First-principles data

Ca3Mg2Au2P4 (P-3m1) by MACE-MPA-0+D3(BJ) (machine-learned potential) -> V/N 20.3 Å^3/atom
NiPdCu4Zn6 (I4/mmm) by PBEsol -> V/N 12.4 Å^3/atom